Simulation summary

## CaHgBr2 [R-3m, rhombohedral]
hybrid DFT (HSE06) results
remark: doubtful: it includes the strain energy of another functional's geometry
heat of formation: -1.66 eV/atom

## Rb4AlIn3Bi4H4 [P3m1, trigonal]
hybrid DFT (HSE06) results
heat of formation: -0.29 eV/atom

## Ca6NiSb2 [P-62m, hexagonal]
DFT (LDA) results
remark: doubtful: it includes the strain energy of another functional's geometry
heat of formation: -0.61 eV/atom

## Ag4TeSe5 [I4/m, tetragonal]
hybrid DFT (HSE06) results
remark: doubtful: it includes the strain energy of another functional's geometry
heat of formation: -0.03 eV/atom

## UMoC2 [Pnma, orthorhombic]
MACE-MPA-0 (machine-learned potential) results
heat of formation: -0.37 eV/atom

## Hf2Ni2Zn3 [C2/m]
DFT (LDA) results
remark: doubtful: it includes the strain energy of another functional's geometry
heat of formation: -0.41 eV/atom

## TiPo [P6_3/mmc, hexagonal]
rev-vdW-DF2 results
remark: doubtful: it includes the strain energy of another functional's geometry
heat of formation: -0.20 eV/atom

## Sc3Ir2Co [Cmmm, orthorhombic]
DFT (PBEsol) results
heat of formation: -0.80 eV/atom

## Hf5In3 [P4/mmm, tetragonal]
r2SCAN+D3(BJ) results
remark: doubtful: it includes the strain energy of another functional's geometry
heat of formation: -0.24 eV/atom

## K6AsBi [P-6m2, hexagonal]
PET-OMat-S (machine-learned potential) results
heat of formation: -0.34 eV/atom

## SnGeSe3 [P2_1/c, monoclinic]
DFT (r2SCAN) results
remark: doubtful: it includes the strain energy of another functional's geometry
heat of formation: -0.37 eV/atom

## PtAg3HgCu3 [Pmmm]
r2SCAN+SOC results
remark: doubtful: it includes the strain energy of another functional's geometry
heat of formation: 0.07 eV/atom

## Ti3Cr5 [Im-3m]
optB88-vdW results
remark: doubtful: it includes the strain energy of another functional's geometry
heat of formation: 0.09 eV/atom

## Ti6SiC2 [P-6, hexagonal]
revTPSS results
remark: doubtful: it includes the strain energy of another functional's geometry
heat of formation: -0.63 eV/atom

## Li2Ga2SeS3 [C2, monoclinic]
PET-MAD-S 1.6+D3(BJ) (machine-learned potential) results
heat of formation: -1.22 eV/atom

## Mo2STe3 [C2/m], sheet, 1 layer
r2SCAN+rVV10 results
heat of formation: -0.39 eV/atom

## Ru5Ir3AgCu [P3m1]
DFT (PBEsol) results
heat of formation: 0.16 eV/atom

## Mg2SeTe [P3m1]
DFT (LDA) results
remark: doubtful: it includes the strain energy of another functional's geometry
heat of formation: -0.97 eV/atom

## SnGeSe2 [P2_1/m, monoclinic]
optB86b-vdW results
remark: doubtful: it includes the strain energy of another functional's geometry
heat of formation: -0.37 eV/atom

## Nb2MoAl12 [Cm, monoclinic]
SevenNet-l3i5 (machine-learned potential) results
heat of formation: -0.28 eV/atom

## Ti2RhC [R-3m, rhombohedral]
SCAN+rVV10 results
remark: doubtful: it includes the strain energy of another functional's geometry
heat of formation: -0.86 eV/atom

## MgLu2B6 [P6/mmm, hexagonal]
DFT (r2SCAN) results
heat of formation: -0.57 eV/atom

## 2H-YCuO2 [P6_3/mmc, hexagonal]
DFT (r2SCAN) results
heat of formation: -2.60 eV/atom

## RhAg8 [I4/mmm, tetragonal]
DFT (r2SCAN) results
heat of formation: 0.08 eV/atom